Calculated properties

- first transition state in the aqueous cleavage of the Ti-N bond of TiF3-NHTi(OH)3 (a cluster model of the oxidised surface of a nitride of Ti) by HF2⁻, 3 further explicit waters, etchant at 1 mol/L, a path on which the metal first binds the new group; at this point: Ti-F forms and H transfer: ωB97M-V/SMD//B3LYP-D4 Ti-N WBO (bond to leaving group) 0.45, central Ti atomic charge (IAO) 1.61 e, q_IAO(leaving N) -0.94 e, WBI(Ti–F, forming) 0.20